First-principles data

At the r2SCAN meta-GGA level, OsGa₂ (111) [Fddd, no. 70] shows a surface energy per unit area of 1.7 J m-2.

According to r2SCAN+rVV10, the (301) surface of Li2SrSnTe4 [I-42m] (remark: perhaps lowered by a distortion) has a surface energy per unit area of 0.5 J m-2.